First-principles data

According to rev-vdW-DF2, ScNbSn (P4/nmm) has a density of states within about 0.4 eV of the Fermi energy of 0.822 states/eV per atom.
According to LDA, In₂Pd (Fm-3m) has a density of states within about 0.4 eV of the Fermi energy of 0.384 states/eV per atom.
According to LDA (VWN), Mo₂WTiSi₈ (P4/mmm) has a density of states within about 0.4 eV of the Fermi energy of 0.236 states/eV per atom.
According to BEEF-vdW, ordered TiGe₀.₅Si₁.₅ (P4/mmm) has a density of states within about 0.4 eV of the Fermi energy of 0.798 states/eV per atom.
At the SCAN level, Ni₂AgSi (I4/mcm) shows a density of states within about 0.4 eV of the Fermi energy of 0.463 states/eV per atom.
At the BEEF-vdW level, ordered Mg₀.₂₅Zn₁.₇₅Si (P-43m) (remark: doubtful) shows a density of states within about 0.4 eV of the Fermi energy of 0.243 states/eV per atom.
At the r2SCAN level, ordered Ta₁.₂₅Nb₀.₇₅Pt (I4mm) shows a density of states within about 0.4 eV of the Fermi energy of 0.740 states/eV per atom, a largest normal-mode wavenumber at the simulation cell's Brillouin-zone center of 238.5 cm^-1 and a formation energy referenced to the P4/nmm phases of Nb₂Pt and Ta₂Pt of -14.91 meV per atom.
At the HSE06 level, RuSi (P4/nmm) shows a density of states within about 0.4 eV of the Fermi energy of 0.370 states/eV per atom.
According to WC, BaMgCdSb2 (F222) has a density of states within about 0.4 eV of the Fermi energy of 0.079 states/eV per atom.
According to HSE06, Ti3Ta3C2N4 (P3m1) (on the lattice of Ti3V3C2N4) has a density of states within about 0.4 eV of the Fermi energy of 0.237 states/eV per atom.
According to r2SCAN, V₄Hf₂CN₅ (P3m1) (with the lattice vectors of Hf₂Ti₄CN₅) has a density of states within about 0.4 eV of the Fermi energy of 0.660 states/eV per atom.
At the LDA level, TiMo3S6Te2 (P3m1) (-1.5% biaxial strain in the (0001) plane) shows a density of states within about 0.4 eV of the Fermi energy of 0.175 states/eV per atom, an E_strained − E_unstrained of 6.685 meV per atom and an avg. in-plane stress (+ = tension) of -3.958 GPa.
At the HSE06 level, Al₂Sr (Imma) shows a density of states within about 0.4 eV of the Fermi energy of 0.243 states/eV per atom.
At the HISS level, AlGa₃N₂Sb₂ (Cmm2) shows a density of states within about 0.4 eV of the Fermi energy of 0.181 states/eV per atom.
According to HSE06, Pt₃Ru₆NbTa₂ (C2/m) (at 6 GPa) has a density of states within about 0.4 eV of the Fermi energy of 0.462 states/eV per atom.
According to PBEsol, Sn₅Se₇ (C2/m) has a density of states within about 0.4 eV of the Fermi energy of 0.313 states/eV per atom, a Voigt–Reuss–Hill shear modulus of 17.49 GPa, an E_Hill of 45.57 GPa, a ν_VRH of 0.303, a polycrystalline longitudinal sound velocity of 3.185 km/s and a transverse sound velocity vt of the polycrystalline aggregate of 1.694 km/s.
According to LAK, PdNiRu₂P₂ (P-4m2) (remark: doubtful) has a density of states within about 0.4 eV of the Fermi energy of 0.500 states/eV per atom.
According to HSEsol, Li2AgCu2 (I4/mmm) has a density of states within about 0.4 eV of the Fermi energy of 0.232 states/eV per atom.
At the optB88-vdW level, Mo₁₀ScLa (I4/mmm) shows a density of states within about 0.4 eV of the Fermi energy of 0.793 states/eV per atom.
At the PBEsol level, CoIr₂Zr (C2/m) shows a density of states within about 0.4 eV of the Fermi energy of 0.977 states/eV per atom.
According to PBEsol, Al₃ZnTi₂ (P6₃/mmc) (with the lattice vectors of Sc₂ZnAl₃) has a density of states within about 0.4 eV of the Fermi energy of 0.724 states/eV per atom.
At the LDA level, V₂W₄CN₅ (P3m1) shows a density of states within about 0.4 eV of the Fermi energy of 0.513 states/eV per atom.
According to PBEsol, Ni₃RuSi₈ (Pm-3m) (+1.6% (001) biaxial strain) has a density of states within about 0.4 eV of the Fermi energy of 0.247 states/eV per atom and an avg. in-plane stress (+ = tension) of 2.423 GPa.
According to LDA, A15 AuNb₃ has a density of states within about 0.4 eV of the Fermi energy of 1.179 states/eV per atom.